First-principles data

When an isolated sheet of ordered In$_{0.5}$Ga$_{0.5}$S (space group Cm, No. 8) (1L) is calculated with r2SCAN+D3(BJ), the calculated band gap is 2.32 eV. When PtSSe (space group R$\bar{3}$m, No. 166) is calculated with MS1, the calculated band gap is 0.60 eV. We ran LDA on the (010) surface of CrRh2 (space group Cmcm) (6.8 Å film) and found that its calculated band gap is 0.00 eV. We ran HSE on Mg5Ni (space group P4/mmm) and found that its calculated band gap is 0.00 eV. We ran HSE on a (101) slab of NaAlPo$_{2}$ (space group I4/mcm, No. 140) (film thickness 10.7 Å) and found that its calculated band gap is 1.75 eV. We ran r²SCAN on a (100)-oriented film of Sc$_{4}$FeCo$_{3}$ (approximately 9 Å thick, {110} in cubic notation, with ruthenium replacing the outermost cobalt) and found that its calculated band gap is 0.00 eV. We ran GGA-PBEsol on a (101) slab of Sr$_{4}$IrAu (space group P4/mmm, No. 123) (film thickness 16.9 Å) and found that its calculated band gap is 0.00 eV. When a (11$\bar{2}$0) slab of RbNaTlBi (space group R3m, No. 160) (film thickness 10.6 Å) is calculated with r²SCAN, the calculated band gap is 0.80 eV. When WCo (space group R$\bar{3}$m, No. 166) is calculated with LDA, the calculated band gap is 0.00 eV. We ran vdW-DF3-opt1 on a (101) slab of Ti$_{3}$MoCu$_{2}$ (space group P4/mmm, No. 123) (film thickness 11.8 Å) and found that its calculated band gap is 0.00 eV. We ran HSE on a (010) slab of Ti$_{5}$Ge (space group Cmmm, No. 65) (film thickness 12.7 Å) and found that its calculated band gap is 0.00 eV. We ran HSE on a (0001) slab of ilmenite-type sodium manganese trichloride (film thickness 12.3 Å) and found that its calculated band gap is 5.15 eV.